Computed values

Q: What does BEEF-vdW on rescaled rev-vdW-DF2 geometries give for phosphorus incorporated at one Al lattice site 1.1 Å beneath the Al$_3$Ti(110) surface (Al-terminated) (remark: the same calculation in rev-vdW-DF2 missed its lab check on pure metals)?
A: The substitution energy E$_{sub}$ with PH$_3$ gas minus 3/2 H$_2$ as the P reservoir and solid Al as the Al reservoir is -0.57 eV and the ΔE$_{seg}$ (this site minus the equivalent site at 4.0 Å depth) is 0.19 eV.

Task: estimate the RPBE//rev-vdW-DF2 result for the reaction MoO(acac)* → Mo(acac)* + O* on Mo(110) (acac: acetylacetonate) (remark: this method puts whole depositions too far uphill).
Answer: energy of reaction with all species adsorbed separately 0.15 eV

Q: What does a collision-limit estimate on ωB97M-V//PBE0-D3(BJ) give for the gas-phase reaction Lu(OtBu)3 → Lu(OtBu)2 + OtBu (remark: not checked against measurements)?
A: The log10 of an upper bound on the high-pressure rate constant in s⁻¹ at 200 °C is -31.8, the log10 of an upper bound on the high-pressure rate constant in s⁻¹ at 300 °C is -23.0 and the log10 of an upper bound on the high-pressure rate constant in s⁻¹ at 400 °C is -16.7.

Q: What does ωB97M-V//PBE0-D3(BJ) give for the gas-phase reaction SbCl3(NH3) → SbCl3 + NH3 (remark: not checked against measurements)?
A: The bond strength as the dissociation enthalpy at T = 298 K is 40.2 kJ mol⁻¹, the Gibbs free energy change of the reaction at 298 K and 1 bar is 4 kJ mol⁻¹, the Gibbs free energy change of the reaction at 500 K and 1 bar is -22 kJ mol⁻¹ and the Gibbs free energy change of the reaction at 700 K and 1 bar is -47 kJ mol⁻¹.

Q: What does DFT-PBEsol give for Pd5ZnP (space group P4/mmm) (remark: not checked against measurements)?
A: The electron-phonon interaction constant lambda is 0.245, the λ$_{tr}$ along the a axis is 0.252, the transport EPC constant λ$_{tr}$ (c axis) is 0.267 and the ω$_{log}$ is 12.3 meV.

Q: What does r2SCAN+rVV10 give for a surface O atom (bonded to 3 Hf, and to Hf of the adsorbate; 0.4 Å below the adsorbate-free surface's top heavy atom) beside intact adsorbed HfCp(NMe2)3 on bare monoclinic HfO2(-111) (coverage 0.76 per nm²)?
A: The shortest O–Hf bond length is 2.20 Å, the longest O–Hf bond length is 2.31 Å and the r(O_surf–Hf_ads) is 2.52 Å.

Q: What does transition-state theory on rev-vdW-DF2//r2SCAN+rVV10 give for the reaction SiH2Cl2(g) → SiH2Cl* + Cl* (dissociative adsorption) at two neighbouring rebonded atoms at a step's foot (bare Ge and bare Ge) on otherwise H-passivated Si(001)-2×1 surface with rebonded SB steps (4.73 nm² cell) (remark: r2SCAN+rVV10 missed its lab check on barriers)?
A: The log₁₀ of the first-order rate constant for reaction from the adsorbed state, in s⁻¹, at 800 °C is 10.7 and the log₁₀ of the first-order rate constant for reaction from the adsorbed state, in s⁻¹, at 1000 °C is 10.9.

Q: What does r2SCAN+rVV10 give for single Sc atom on freestanding pristine monolayer 1T-PtSe$_2$ (at the transition state for passing through) (remark: the spin state depends on the k-mesh)?
A: The Hirshfeld spin moment of Sc is 0.04 Bohr magnetons and the total magnetic moment is 1 Bohr magnetons.

Task: estimate the PBEsol on r2SCAN geometries result for Cu interstitial at the (0001) I2 stacking fault in cadmium(II) sulfide (space group No. 186) (charge +1) (remark: not checked against measurements).
Answer: minimum segregation energy over sites in the planar fault, for the side of the polar fault on which the defect has the lower energy, negative if bound to the fault -0.005 eV

Q: What does CCSD(T)//ωB97X-D3(BJ) give for gaseous La(SiH3)3 (name: tris(silyl)lanthanum) (remark: not checked against measurements)?
A: The vertical IE is 8.16 eV, the adiabatic ionisation potential (AIP) for forming the rearranged cation is 5.90 eV, the vertical electron affinity EA_v is 1.53 eV, the adiabatic electron affinity (AEA) is 1.76 eV and the vertical detachment energy of the anion is 1.78 eV.

Q: What does DFT-r2SCAN give for interstitial O in amorphous In-Ga-Zn oxide (In:Ga:Zn = 10:1:1) (charge -1, with O bonded to In at 2.28 Å, In at 2.36 Å, In at 2.47 Å) (remark: a learned potential made the glass; a lower form of another sort isn't counted)?
A: The QTAIM charge of that O atom is -0.82 e.

Task: estimate the rev-vdW-DF2 result for the band of the Si-H stretch of SiH bonded to Ge and two Si (one mode per cell) at the reacting site before the step SiH2Cl* → SiH* + HCl(g) (at two bonded surface atoms (Ge-SiH2Cl and Ge-H)) on H-terminated Si(110) (apart from the reaction site) (1.3 nm² cell).
Answer: harmonic frequency 2088 1/cm

Task: estimate the HSE06 + Boltzmann transport with a constant mean free path result for the lithium magnesium palladium antimonide LiMgPdSb (space group No. 216) (r2SCAN structure) (remark: the same calculation in r2SCAN missed its lab check; the lattice has imaginary phonons at 295 K in one or more functionals).
Answer: ordinary low-field Hall coefficient R$_H$ at 295 K (negative for electrons) 6.79 ×10⁻¹⁰ m³/C

Task: estimate the HSE06 on r2SCAN geometries result for an In atom (bonded to 5 O; 2.70 Å from the defect) at interstitial H (charge -1; as H on metal; nearest metals In at 2.0 Å, In at 2.0 Å, In at 2.7 Å, In at 3.1 Å and In at 3.2 Å) in amorphous indium zinc oxide with an atomic In:Zn ratio of 5:1 (remark: such values missed their lab check, which had only other elements; a learned potential made the glass; usually not the lowest form at this charge; includes a lasting rearrangement of the glass; the sign means little, as η is near 1).
Answer: quadrupole coupling constant C_Q of ¹¹⁵In 266 MHz

Task: estimate the r2SCAN on r2SCAN+rVV10 geometries result for one triplet O2 molecule in hydrogenated amorphous silicon nitride (SiN:H) with 20% H (modelled as Si44N62H26) (at one cell's bottleneck, in a ring of 7 Si and 7 N atoms, centred 1.27 Å from the nearest atom of the undisturbed glass, closest contact O to H 1.76 Å) (remark: not checked against measurements; the glass is a bond-switching model; the search can miss sites where the gas takes an electron or reacts; for the intact gas, which may also react with the glass; the gas is partly an ion, which semilocal DFT favours; some of the gas's spin passes to the glass).
Answer: permeation barrier (highest point on the lowest-barrier path through the glass, relative to the free gas) 4.19 eV and E$_a$ for diffusion (highest transition state on the easiest route through the glass vs. the most stable site) 3.81 eV

Task: estimate the DFT-HSE06 result for the tin-vacancy pair ($\mathrm{Sn_{Si}}$–$\mathrm{v_{O}}$) in low quartz (silicon dioxide) (charge +1, spin 1/2, about C1 symmetry, nucleus: O with 1 Si at 1.60 Å and 1 Sn at 1.94 Å, 1.94 Å from the atom with the most spin) (remark: this charge is never the stable one).
Answer: isotropic part of the ¹⁷O hyperfine tensor -74.2 MHz, A$_{dip}$(¹⁷O) (A∥ = A$_{iso}$ + 2A_dip) -12.6 MHz, ¹⁷O quadrupolar coupling constant C$_Q$ -5.99 MHz, EFG asymmetry parameter η 0.28, net unpaired spin inside the atomic Voronoi polyhedron 0.077 electrons and site-projected net spin of s character (PAW sphere) 0.009 electrons

Q: What does ωB97M-V//ωB97X-D3(BJ) give for gaseous ReO(NH2)⁺ (cation of: amidooxorhenium)?
A: The ground-state multiplicity is 4.

Task: estimate the LAK ΔSCF on r2SCAN geometries result for a Ga atom (with a share of the trapped electrons; neighbours O at 1.86, 1.88 and 2.03 Å; nearest metal Zn at 2.42 Å; 1.43 Å from the defect) at an O vacancy (charge 0; the missing O was bonded to 1 Ga and 2 Zn; nearest metals Ga at 1.4 Å, Zn at 1.8 Å, Ga at 2.9 Å, Zn at 3.1 Å and Ga at 3.8 Å) in low-density a-InGaZnO$_4$ model with ρ = 5.53 g·cm⁻³ (remark: not checked against measurements; a learned potential made the glass).
Answer: ΔBE(Ga 2p) relative to the Ga mean in the defect-free film -0.80 eV

Task: estimate the r2SCAN-D4//ωB97X-D3(BJ) result for the reactant complex of the gas-phase reaction Hf(CH3O)3Cp + SiH3OH → Hf(OSiH3)(CH3O)3 + CpH (singlet; second reactant: a molecular model of a lone silanol, in its smallest model; surface modeled: silica) (remark: not checked against measurements).
Answer: ΔH(298 K) relative to separated reactants -49.6 kJ mol⁻¹

Task: estimate the HSE06 ΔSCF result for a Si atom (bonded to 2 Si at 2.34 to 2.35 Å and 1 Ge at 2.39 Å; 0.0 Å from the defect's centre; 0.7 Å into the Si0.75Ge0.25 from the interface) at a Si dangling bond (backed by two Si and one Ge, a model of the Pb1 centre) (charge -1; 0.7 Å into the Si0.75Ge0.25 from the interface) in a stack of SiO2 on Si0.75Ge0.25(001) strained to Si (remark: atoms' shifts narrowly missed their lab check; one small model of the interface; the alloy is an ordered stand-in; the frozen core made Si's shifts 12% too large in test molecules).
Answer: Si 2p core-level shift relative to the same atom in the defect-free structure -1.59 eV

Task: estimate the scalar-relativistic LDA result for the isolated neutral Kr–Ag diatomic system (lowest electronic state found, relative to the separate atoms) (remark: not checked against measurements).
Answer: interatomic potential at 2.2 Å 0.836 eV, interatomic potential at 2.4 Å 0.224 eV, interatomic potential at 2.6 Å -0.019 eV, interatomic potential at 2.8 Å -0.106 eV and interatomic potential at 3 Å -0.126 eV

Task: estimate the scalar-relativistic r2SCAN result for an isolated pair of neutral K and Ta atoms (lowest electronic state found, head-on collision, by centre-of-mass energy) (remark: not checked against measurements; lacks spin-orbit coupling, which matters here).
Answer: closest-approach distance at 1 eV 2.212 Å, closest-approach distance at 3 eV 1.959 Å, closest-approach distance at 10 eV 1.656 Å, closest-approach distance at 30 eV 1.382 Å and closest-approach distance at 100 eV 1.085 Å

Q: What does harmonic transition-state theory on RPBE//rev-vdW-DF2 give for the reaction Rh(acac)(cod)* → Rh(cyclo[CH2CH2CHCHCH2CHCHCH])(acac)* + H* on Rh(111) precovered with 10.2 Si per nm² (1.57 nm² cell, acac: acetylacetonate, cod: 1,5-cyclooctadiene) (remark: the barrier may be far too high, as the path may not begin at the reactant's lowest pose; the surface itself rearranges; only an estimate, as no saddle converged; may be too fast, as any rise to the separated fragments isn't counted)?
A: The log₁₀ of the surface reaction probability per collision from the gas phase at 300 °C is -6.9.

Task: estimate the rev-vdW-DF2 result for adsorbed CN on Si-terminated IrSi(011), with lattice axes ordered b < a < c (1.57 nm² cell) (remark: not checked against measurements; the surface itself rearranges; lies above a mixture of thinner and denser layers in rev-vdW-DF2).
Answer: adlayer energy of formation normalized per adsorbate, 8.9 adsorbates per nm², reference gases CH$_4$, NH$_3$ and H$_2$ 2.65 eV